Within PET-OMat-S (machine-learned potential), the (001) face of FeSi-type GaPd (9.8 Å thick) is found to have a surface energy γ of 1.04 J/m^2.
orthorhombic Ti2HfSiO8 [Imm2] was studied in SevenNet-0 (machine-learned potential), where its volume per atom equals 10.5 Å^3/atom.
Within vdW-DF3-opt1, the (010) surface of Rh2AgZn3 [Cmmm] (19.0 Å film) is found to have a mean density of states in a window of roughly ±0.2 eV centred on EF of 0.258 states/eV per atom.
Within r2SCAN meta-GGA, an Al_Zn center (site 2 of 5) in tetragonal TiAg3Zn12 intermetallic [P4/mmm] (8.33% Al doping) is found to have an a-axis lattice constant of 3.972 Å, a unit-cell parameter c of 15.12 Å, a mean distance between the dopant and its 12 nearest neighbours of 2.784 Å and a relative variation of the volume per atom of 0.848 %.
Within DFT-LDA, rhombohedral Ta2CSb2 [R-3m] is found to have a mean density of states in a window of roughly ±0.2 eV centred on EF of 0.442 states/eV per atom.
A neutral Co vacancy in YTaCo4B4 [P4/mmm] (40-atom cell, from the pure elements) was studied in r2SCAN meta-GGA, where its E_f equals 2.74 eV.
Within DFT (PBEsol), the (010) face of double perovskite NiMnIn2O6 (10.6 Å thick) is found to have a surface energy γ of 1.34 J/m^2.
Within rMS-RPBEl, Zr2PtSi2 [Immm] is found to have a mean density of states in a window of roughly ±0.4 eV centred on EF of 0.525 states/eV per atom.
hexagonal CaAu2In intermetallic [P6_3/mmc] was studied in r2SCAN meta-GGA, where its calculated energy band gap equals 0.00 eV.
Within r²SCAN+D3(BJ), a 2D form of orthorhombic tantalum platinum telluride (TaPtTe5) [Cmcm] (number of layers: 1) (remark: doubtful) is found to have an electron work function of 4.90 eV.
The (010) surface of Ti3AuAl2 [Cmmm] (11.7 Å film) was studied in r2SCAN meta-GGA, where its mean nearest-neighbour distance equals 2.745 Å, its film thickness (nucleus to nucleus) equals 9.822 Å and its closest atom–atom distance equals 2.725 Å.
Within r²SCAN+SOC, triclinic Pt3Ag2 intermetallic [P1] is found to have a mean density of states in a window of roughly ±0.4 eV centred on EF of 0.774 states/eV per atom.
Within DFT (PBEsol), the (10-11) face of Fe7W6 mu phase (12.0 Å thick) is found to have a surface energy γ of 3.78 J/m^2.
Within PET-MAD-S 1.6 (machine-learned potential), cubic Ir4WMo3Zr4Hf4 [P-43m] is found to have a G_VRH of 68.93 GPa, an E_Hill of 180.6 GPa, a frequency of the highest optical mode at Γ in the computed cell of 221.4 cm-1, a ΔE_mix vs. F-43m HfZrMoIr and F-43m HfZrWIr of 0.599 meV/atom, a νH of 0.310 and a speed of sound (longitudinal, polycrystalline) of 4.302 km s⁻¹.
Within DFT (PBEsol), Cd substituting for In in HfAu2In [Fm-3m] (1 in 8) is found to have a mean density of states in a window of roughly ±0.4 eV centred on EF of 0.287 states/eV per atom.
The (10-10) surface of NiCuSb2 [P-3m1] (14.0 Å film) was studied in r2SCAN meta-GGA, where its electron work function equals 4.60 eV.
A (100) film of Cs3Rb2I5 (about 8 Å thick ({211} on the underlying cubic axes), with K for the outermost Cs) was studied in DFT-LDA, where its calculated energy band gap equals 2.70 eV.
monoclinic strontium magnesium bismuth phosphide (Sr4Mg2BiP3) [Cm] was studied in PET-OMat-S (machine-learned potential), where its polycrystalline transverse sound velocity equals 2.470 km s⁻¹ and its elastic Debye temperature θD equals 264.2 K.
A Fe_Pt center in rhombohedral platinum gallium germanide (Pt6Ga8Ge) [R-3] (1 in every 12 substituted) was studied in HSE06 hybrid DFT, where its mean density of states in a window of roughly ±0.4 eV centred on EF equals 0.201 states/eV per atom.
Within HSE06 hybrid DFT, an Ag_Ni center in cubic Ti2Ni intermetallic [Fd-3m] (1 in every 8 substituted) is found to have a substitutional energy of 1.71 eV.
A Cu_Al center in full-Heusler AlFeCo2 (1 in every 8 substituted) was studied in HSE06 hybrid DFT, where its mean density of states in a window of roughly ±0.4 eV centred on EF equals 0.200 states/eV per atom, its spin polarization near EF equals 24.25 %, its cell spin magnetic moment equals 44 μ_B and its largest on-site spin moment equals 3.177 μ_B.
Within PET-MAD-S 1.6 (machine-learned potential), monoclinic Bi2AuAg2K2Fr [C2/m] is found to have a polycrystalline transverse sound velocity of 1.228 km s⁻¹ and an elastic Debye temperature θD of 124.6 K.
monoclinic H2MnP2O7 [C2/c] was studied in HSE06 hybrid DFT, where its calculated widest DOS gap near the Fermi level EF equals 5.634 eV, its calculated E_LUMO − E_HOMO equals 5.634 eV and its largest on-site spin moment equals 4.409 μ_B.
A neutral V_Ag center in tetragonal Au2AgAl intermetallic [P4/mmm] (32-atom supercell, elemental reference states) was studied in r2SCAN meta-GGA, where its E_f equals 0.69 eV.
The (100) surface of BaIn3Bi [I4mm] (9.8 Å film) was studied in PET-OMAD-S (machine-learned potential) (remark: doubtful: the cells may differ in a second way, such as a distortion that only some of them made, so their differences needn't come from the stated change), where its surface energy γ equals 0.40 J/m^2.
An I_Te center (next to 2 Pb and 4 Sn) in triclinic SnPbSTe [P1] (1 in every 8 substituted) was studied in AM05 (remark: doubtful: it includes the strain energy of another functional's geometry), where its substitutional energy equals 0.10 eV.
Within BLYP, Ir2BiSbSe2 [P21] (remark: doubtful: it includes the strain energy of another functional's geometry) is found to have a ΔE_mix vs. P213 IrBiSe and P213 IrSbSe of 5.265 meV/atom.
A Mg_In center (next to 1 As and 3 Sb) in triclinic Al4In2AsSb5 [P1] (1 in every 4 substituted) was studied in r2SCAN meta-GGA, where its a-axis lattice constant equals 4.281 Å, its b equals 7.289 Å, its unit-cell parameter c equals 11.66 Å, its mean distance between the dopant and its 4 nearest neighbours equals 2.755 Å and its relative variation of the volume per atom equals -0.736 %.
A Bi_Se center in tetragonal zinc selenogallate [P-42m] (1 in every 16 substituted) was studied in DFT-LDA (remark: doubtful: the moment doesn't fit the electron count, so bands are partly filled on this k-mesh), where its calculated widest DOS gap near the Fermi level EF equals 0.203 eV and its calculated E_LUMO − E_HOMO equals 0.000 eV. As measured, undoped ZnGa2Se4 (phase not stated) has a band gap of 2.2 eV (298 K, approximate value).
Within r2SCAN meta-GGA, the (11-20) face of trigonal copper gallium ditelluride [P3m1] (6.4 Å thick) is found to have an E_vac − E_CBM of 4.39 eV.
Within MS-B86bl, a neutral V_Pt center in orthorhombic PtAl3 intermetallic [Cmcm] (Al-rich limit, 32-atom supercell) (remark: doubtful: it includes the strain energy of another functional's geometry) is found to have an E_f of 1.13 eV.
A slab cut parallel to the (110) plane of Fe4IrAl5 intermetallic (thickness: approx. 8 Å) was studied in HSE06 hybrid DFT, where its mean density of states in a window of roughly ±0.2 eV centred on EF equals 0.166 states/eV per atom, its spin polarization near EF equals 22.56 % and its largest on-site spin moment equals 3.012 μ_B.